{"formula": "Sc3Bi2AgSe8", "sg": "R3m", "xc": "DFT-HSE06", "calculated direct band gap [eV]": 1.798}
{"formula": "TaNbPd3", "sg": "Cmcm, No. 63", "xc": "DFT-PBEsol", "Debye temperature from elastic constants [K]": 335.0}
{"formula": "CuAgAl2Se4", "sg": "I-4, No. 82", "xc": "DFT (LDA)", "hole effective mass mh* harmonically averaged over directions [m_e]": 0.333, "arithmetic mean of the Voigt and Reuss shear moduli [GPa]": 25.06, "Young's modulus (Voigt–Reuss–Hill average) [GPa]": 67.58, "maximum phonon frequency at Γ (simulation cell) [cm^-1]": 370.1, "mixing energy relative to AgAlSe2 and CuAlSe2 in the I-42d structure [meV atom⁻¹]": 7.029, "Poisson's ratio (Voigt–Reuss–Hill average)": 0.348}
{"formula": "YAuAgAl", "sg": "F-43m, No. 216", "xc": "PET-OMat-S (machine-learned potential)", "remark": "without LO-TO splitting", "highest optical phonon frequency at Γ [cm^-1]": 189}
{"formula": "In6PSb5", "sg": "C222, No. 21", "xc": "DFT-r2SCAN", "mass density [g cm⁻³]": 5.497, "mean nearest-neighbour (NN) spacing [angstrom]": 2.735, "lattice constant a [angstrom]": 6.447, "length of lattice vector b [angstrom]": 19.31, "c [angstrom]": 6.448, "average distance d_avg from Sb to the 4 nearest atoms [angstrom]": 2.829}
{"formula": "RbGeH3", "sg": "P21/m, No. 11", "xc": "DFT (LDA)", "electron effective mass m* [m_e]": 0.89}
{"formula": "Ba4S3Se", "sg": "Pm-3m, No. 221", "xc": "DFT-HSE06", "calculated energy band gap [eV]": 3.02}
{"formula": "CuIrNi2Al4", "sg": "Pmm2, No. 25", "xc": "DFT-r2SCAN", "bulk resistivity at room temperature [μΩ·cm]": 12.2}